Simulation summary

optB88-vdW//rev-vdW-DF2 run on dissociation of surface-bound cyclo[CH(SiI₃)CHCHCHCH] into cyclo[CH(SiI₂)CHCHCHCH]* and I* on NbSi₂(101̄2) terminated by Si (remark: not checked against measurements; a bond is so stretched that an adsorbate may be little more than its pieces) finished: reaction energy at infinite separation of the adsorbed species = -1.56 eV
rev-vdW-DF2 run on the reaction SiF2I2* → SiF2I* + I* on Si-terminated tetragonal WSi2(112) (remark: not checked against measurements) finished: reaction energy at infinite separation of the adsorbed species = -1.50 eV
rev-vdW-DF2 run on SiF₄_ads → SiF₃_ads + F_ads on silicon-terminated Mo₃Si(110) (remark: not checked against measurements) finished: reaction energy at infinite separation of the adsorbed species = -0.43 eV
r2SCAN+rVV10//rev-vdW-DF2 run on MoO(C₂H₅)Cl₃* dissociation into MoOCl₃* and C₂H₅* on Mo(110) (remark: this method puts whole depositions too far uphill) finished: reaction energy at infinite separation of the adsorbed species = -1.38 eV
rev-vdW-DF2//r2SCAN+rVV10 run on a-Si₃N₄ with 4.3 NH₂/nm² and 4.3 NH/nm², reaction N-H* + MoO2Cl2 → N-MoO2Cl* + HCl at a full inhibitor layer of HCOOH (bound by HCOOH + NH2* → CHO2* + NH3; 4.3 per nm²), 1.16 nm² surface unit cell (remark: not checked against measurements; its edge-sharing tetrahedra may be unusually reactive; one patch of a glass that a learned potential made; the separated products may be too high; the slab has a lower form) finished: energy of the separated products relative to the separated reactants = 0.05 eV
r2SCAN+rVV10//rev-vdW-DF2 run on loss of one F atom from adsorbed SiFI to the surface, forming SiI* and F*, on Si-terminated MoSi₂(112) in the tetragonal phase (remark: not checked against measurements; the surface itself rearranges) finished: reaction energy at infinite separation of the adsorbed species = -0.34 eV
HSE06-D3(BJ)//r2SCAN+rVV10 run on H-terminated Ge(001)-(2×1) except at the reaction site, reaction GeH2(g) → GeH2* (addition to dangling bonds; the Ge atom bridges the two sites) at the two atoms of one dimer (bare Ge and bare Ge), surface cell area 2.56 nm² (remark: not checked against measurements) finished: energy change on going from the separated reactants to the product = -2.67 eV
RPBE//rev-vdW-DF2 run on CCN(ads) → CN(ads) + C(ads) on Al-terminated Al₃Ta(110) (remark: not checked against measurements) finished: reaction energy at infinite separation of the adsorbed species = 1.42 eV
rev-vdW-DF2 run on H-elimination step cyclo[CH₂CH₂CH₂CH₂CHCH]* → cyclo[CH₂CH₂CH₂CHCHCH]* + H* on an Co(0001) slab (remark: not checked against measurements) finished: reaction energy at infinite separation of the adsorbed species = -0.31 eV
HSE06-D3(BJ)//r2SCAN+rVV10 with a ωB97M-V cluster correction run on Cl-terminated Si₀.₅Ge₀.₅(100)-(2×1) surface with one Cl per dimer atom, etch step (*Ge)(*Si)SiCl2 + Cl(g) → (*Si)SiCl3 + *Ge• (Cl• breaking the Si-Ge back bond, from the Si side; once the site has reacted with 1 Cl2), surface unit cell of 1.22 nm² (remark: not checked against measurements; includes the strain of a crowded layer; its electronic state is in doubt; one random arrangement of the alloy; without the halogen atom's spin-orbit coupling) finished: energy change from the separated reactants to the product = -2.40 eV
HSE06-D3(BJ)//r2SCAN+rVV10 run on amorphous SiO₂ surface bearing 4.1 OH groups per nm², reaction O-[C3H9Si]* + Mo(NMe2)4 → O-Mo(NMe2)3* + [C3H9Si]NMe2 (Mo(NMe2)4 = tetrakis(dimethylamido)molybdenum) at a full inhibitor layer of (dimethylamino)trimethylsilane (bound by SiMe3(NMe2) + H* → SiC3H9* + C2H7N; 2.8 per nm²), less one molecule per cell,, 1.45 nm² surface unit cell (remark: not checked against measurements; one patch of a glass that a learned potential made; the separated products may be too high; the slab has a lower form) finished: energy of the separated products relative to the separated reactants = 0.37 eV
r2SCAN+rVV10//rev-vdW-DF2 run on the reaction Al(Me-amd)(C2H5)2* → Al(Me-amd)(C2H5)* + C2H5* on Al-terminated RuAl(100), Me-amd: N,N'-dimethylacetamidinate (remark: this method puts whole depositions too far uphill) finished: reaction energy at infinite separation of the adsorbed species = 0.49 eV
r2SCAN+rVV10 run on Cu(111) (clean surface), reaction RuO4 → RuO3* + O*, 0.88 nm² surface unit cell (remark: not checked against measurements) finished: E(adsorbed products) − E(separated reactants), with the surface annealed = -3.31 eV
rev-vdW-DF2 run on loss of one H atom from adsorbed CH₃O to the W(110) surface, leaving HCHO* and H* (remark: not checked against measurements) finished: reaction energy at infinite separation of the adsorbed species = -0.39 eV
ωB97M-V//r2SCAN+rVV10 run on amorphous HfO₂ surface bearing 6.7 OH groups per nm², reaction Ru(tmm)(CO)3 → Ru(tmm)(CO)2* + CO (Ru(tmm)(CO)3 = tricarbonyl(trimethylenemethane)ruthenium) at a full inhibitor layer of butylphosphonic acid (bound by BuPO3H2 + OH* → PC4H10O3* + H2O; 3.3 per nm²), less one molecule per cell,, 1.19 nm² surface unit cell (remark: not checked against measurements; one patch of a glass that a learned potential made) finished: E(adsorbed products) − E(separated reactants) = 0.67 eV, energy of the separated products relative to the separated reactants = 0.82 eV
rev-vdW-DF2 run on RuO(CH₃)F₃* dissociation into RuOF₃* and CH₃* on Ru(0001) (remark: this method puts whole depositions too far uphill) finished: reaction energy at infinite separation of the adsorbed species = -0.49 eV
rev-vdW-DF2//r2SCAN+rVV10 run on H-covered Si0.75Ge0.25(001)-2×1, strained to the lattice of Si (−1.0%), reaction H* + H* → H2(g) (recombinative desorption) at neighbouring atoms of two dimers in one row (Si-H and Ge-H), 2.36 nm² cell (remark: not checked against measurements; one random arrangement of the alloy) finished: reaction energy ΔEr to the isolated products = 1.91 eV, ΔEr to the adsorbed product state, prior to desorption = 1.82 eV, desorption energy E_des (gaseous product) = 0.09 eV
r2SCAN+rVV10//rev-vdW-DF2 run on the reaction SiBrCl2* → SiBrCl* + Cl* on Si-terminated TaSi2(10-12) (remark: not checked against measurements) finished: reaction energy at infinite separation of the adsorbed species = -0.33 eV
rev-vdW-DF2 run on CHCHCHCHCCH* → CHCHCH* + CHCCH* over the Si-terminated (011) facet of PtSi (b < a < c) (remark: not checked against measurements) finished: reaction energy at infinite separation of the adsorbed species = 0.09 eV
rev-vdW-DF2 run on elementary step *PH → *H + *P on the Al-terminated (001) surface of θ-phase CuAl₂ (remark: not checked against measurements) finished: reaction energy at infinite separation of the adsorbed species = -0.35 eV
r2SCAN+rVV10 run on Nb(110) with 3.3×10¹⁴ Br/cm² on its terrace, etch step *NbBr4 + *Br → NbBr5(g) (the Nb is an adatom, and takes Br from the terrace), surface unit cell of 1.23 nm² (remark: not checked against measurements; its electronic state is in doubt) finished: E_rxn to the adsorbed product (lowest-energy configuration found) = 0.85 eV, product desorption energy from the most stable adsorption geometry found = 7.10 eV
optB88-vdW//r2SCAN+rVV10 run on bare TiN(100), reaction AlHMe2 → AlMe2* + H* (AlHMe2 = hydridodimethylaluminium), 1.16 nm² cell (remark: not checked against measurements; a structure isn't fully relaxed) finished: E(adsorbed products) − E(separated reactants) = -0.85 eV
rev-vdW-DF2//r2SCAN+rVV10 run on Cu₂O(100) with 5.6 bridging OH per 100 Å² (model for the native oxide on copper), reaction O-H* + HfCl4 → O-HfCl3* + HCl at a full inhibitor layer of 3-hexyne (bound by hexyne + H* → C6H11*; 2.8 per nm²), less one molecule per cell,, 1.43 nm² surface unit cell (remark: not checked against measurements; other bonds change too) finished: E(adsorbed products) − E(separated reactants) = -0.99 eV, energy of the separated products relative to the separated reactants = -0.86 eV
r2SCAN on r2SCAN+rVV10 geometries run on a-SiN:H with 20 at.% H (Si₄₄N₆₂H₂₆ model), reaction Si-H + H2O → Si-OH + H2 of one molecule with one Si-H bond, scissile bond 1.48 Å, one site picked for low product energy, Si reaction center bound to 1 H and 3 N, departing H bound to 1 Si (remark: the same calculation in r2SCAN+rVV10 missed its lab check on reaction energies; the glass is a bond-switching model) finished: E_products − E_reactants (free molecule and empty glass as reactants, byproduct removed to the gas phase) = -1.35 eV